Simulation summary

Calculations on a (010)-oriented surface of Ba₃MoO₆ (C2/m, #12) (9.1 Å thick layer) with r²SCAN (remark: doubtful: the cells may differ in a second way, such as a distortion that only some of them made, so their differences needn't come from the stated change) yield an E_vac − E_VBM of 4.9 eV.